Simulation summary

tetragonal ZrO$_2$ (100) on a ZnGeN$_2$ (010) substrate | r2SCAN+rVV10 with HSE06 band edges | valence band discontinuity ΔE$_v$ (positive if higher in the film) -1.80 eV | conduction band discontinuity ΔE$_c$ (positive if higher in the film) 0.626 eV
TiSb$_2$ (101)/BP (110) interface | r2SCAN+rVV10 | d$_{min}$ (film–substrate) 2.39 angstrom | interface dipole Δ -0.696 eV
SiS$_2$ (100) on a hexagonal MoS$_2$ (0001) substrate | r2SCAN+rVV10 with HSE06 band edges | valence band discontinuity ΔE$_v$ (positive if higher in the film) -1.26 eV | conduction band discontinuity ΔE$_c$ (positive if higher in the film) 1.17 eV
Ga$_{0.5}$In$_{0.5}$As/In$_{0.9375}$Ga$_{0.0625}$As$_{0.3125}$P$_{0.6875}$ interface on a (001) InP substrate | HSE06 + spin-orbit coupling | conduction band discontinuity ΔE$_c$ (positive if higher in the second layer) 0.140 eV | valence band discontinuity ΔE$_v$ (positive if higher in the first layer) 0.246 eV | theoretical E$_g$(first layer) 0.652 eV | theoretical E$_g$(second layer) 1.04 eV
CdAs$_2$ (cadmium diarsenide) in I4$_1$22 | derived from HSE06 and from an estimate of the branch point (r2SCAN+rVV10) | shifted BPE referenced to the top of the valence band 0.51 eV
TiSe$_2$/1L SnSe | r2SCAN+rVV10 with HSE06 band edges (remark: this method failed a lab check: a barrier's change between two contacts, against spectra) | Schottky barrier Φ$_n$ 1.53 eV | Schottky barrier Φ$_p$ 0.0189 eV
IrPt on SiO$_2$ | r2SCAN with HSE06 band edges (remark: a learned potential made the glass; doubtful) | Schottky barrier Φ$_p$ 4.20 eV
InTe (111)/InF$_3$ (01$\bar{1}$2) stack | r2SCAN+rVV10 with HSE06 band edges (remark: this method failed a lab check: a barrier's change between two metals on one substrate) | Schottky barrier Φ$_n$ 0.716 eV | Schottky barrier Φ$_p$ 5.72 eV